- HfTe4 [P4/mcc], (101) surface, ending in Te over Te and Hf: r2SCAN+rVV10 tensile surface stress averaged over directions 0.2 N/m
- YCo3B2(0001) surface [P6/mmm, #191], top layer a half layer of Co, then YB2: DFT (r2SCAN) tensile surface stress averaged over directions 0.2 N/m
- Na4SnO4(011) surface [P-1, #2], top layer Na, then NaO: DFT (r2SCAN) tensile surface stress averaged over directions 0.1 N/m
- epsilon-Fe2N(0001) surface [P-31m, #162], top layer a half layer of N, then 3 Fe: DFT (r2SCAN) tensile surface stress averaged over directions 2.0 N/m
- Ca7Ni4Sn13 [P4/m], (131) surface, ending in Ni over Ni and Sn: DFT (r2SCAN) tensile surface stress averaged over directions 0.7 N/m
- MnB(111) surface [Cmcm, #63], top layer B, then Mn: DFT (r2SCAN) tensile surface stress averaged over directions 3.4 N/m
- Hf2NbSb [P4/mmm], (001) surface, ending in half a plane of Sb over Hf: DFT (r2SCAN) tensile surface stress averaged over directions 3.7 N/m
- Sc4RuCu2Ga(10-11) surface [R-3m, #166], top layer a half layer of Ga, then Sc: DFT (r2SCAN) tensile surface stress averaged over directions 1.9 N/m
- GdCo2Si2(101) surface [I4/mmm, #139], top layer Si, then Co: DFT (r2SCAN) tensile surface stress averaged over directions 1.2 N/m
- MgCd2Se2S [Cmc21], (100) surface, ending in CdSe over MgS: r2SCAN+rVV10 tensile surface stress averaged over directions 0.4 N/m
- BaAu2(10-11) surface [P6/mmm, #191], top layer Au, then Ba: DFT (r2SCAN) tensile surface stress averaged over directions 0.4 N/m
- DyMoO4Cl [C2/m], (001) surface, ending in O over Mo: DFT (r2SCAN) (remark: 4f levels left out) tensile surface stress averaged over directions 1.0 N/m